Computed values

We ran WC on Al2ZrO5 in Cmcm (remark: doubtful: it includes the strain energy of another functional's geometry) and found that its ΔEf is -3.2 eV per atom.

When Bi1 Sb1 Se1 Te2 in P2/m, monoclinic (under uniaxial strain of +1.5% in the [010] direction, other dimensions fixed) is calculated with LDA, the E(ε) − E(0) is 1.730 meV atom⁻¹ and the uniaxial stress (+ tensile, − compressive) is 1.240 GPa.

When Rh5 Ti1 in Cmmm, orthorhombic (under uniaxial strain of +2% in the [001] direction, other dimensions fixed) is calculated with r2SCAN, the lowest zone-center optical phonon frequency (negative if imaginary) is 123.1 cm^-1.

We ran PET-OMAD-S (machine-learned potential) on La2 Sb1 Se1 in R-3m, rhombohedral and found that its lowest zone-center optical phonon frequency (negative if imaginary) is 105.5 cm^-1.

We ran HSE06 on CaMgSe2 in R3m and found that its calculated minimum direct band gap is 3.369 eV and its hole effective mass mh* harmonically averaged over directions is 0.417 mₑ.

When Pt1 Ta1 in Pmma, orthorhombic (+1% [001] uniaxial strain) is calculated with EAM (force field) (remark: doubtful: it relaxed to a cell whose proportions differ from the given one's by over 8%), the lowest zone-center optical phonon frequency (negative if imaginary) is -67.80 cm^-1.

We ran r2SCAN on Ca1 S5 Se3 Zn7 in P3m1, trigonal and found that its volume is 22 Å3/atom.

We ran LDA on Au2 Ca1 Se2 in P-3m1, trigonal and found that its volume is 22 Å3/atom.